1. C₂SiTi (space group P3m1), point defect B_{C} (next to 3 Si and 1 Ti), 6.25% B substitution: DFT-r2SCAN calculated maximum bandgap in the neighbourhood of the Fermi energy 0.539 eV, calculated HOMO-LUMO gap 0.539 eV
2. CNNb₂ (space group P3̄m1), point defect Bᵢ[0], 48-atom simulation cell, with respect to the elemental phases: PET-OMAD-S (machine-learned potential) E_form 2.2 eV
3. CdLi(311) surface (space group Fd3̄m), 7.8-Å-thick slab: DFT (LDA) density of states within about 0.2 eV of the Fermi energy 0.372 states/eV per atom
4. MgS₂Zn (space group P4̄m2): PBE+D3 calculated energy gap 2.8 eV
5. rock-salt TiN (space group Fm-3m), (001) surface, 12.6 Å film: DFT-PBEsol surface energy per unit area 1.5 J/m^2
6. CGe₂Si₂Sn (space group P3m1): AM05 calculated HOMO-LUMO gap 0.000 eV
7. Ni2PAs (space group P-6m2), (11-20) surface, 3.5 Å film: DFT-PBEsol electron work function 4.8 eV
8. ZnSiP2 (space group P3m1): DFT-PBE density of states within about 0.2 eV of the Fermi energy 0.212 states/eV per atom, ⟨vF⟩ 3.367 10⁵ m/s
9. S₄Se₂Zr₃ (space group C2/m), freestanding sheet, 2-layer stack: PBE+D3(BJ) cleavage energy 0.4 J/m^2
10. Cs2Rb3KBr6 (space group Cmmm): DFT-PBE (remark: doubtful) directionally averaged hole effective mass (harmonic mean) 1.345 m_0
11. alpha-Si₂Sr, point defect Ge_{Si}, 6.25% Ge substitution: PBE+D3(BJ) calculated HOMO-LUMO gap 0.065 eV
12. CuO₂Sn (space group P4mm), freestanding sheet, 1-layer slab: rev-vdW-DF2 (remark: doubtful) electron work function 5.3 eV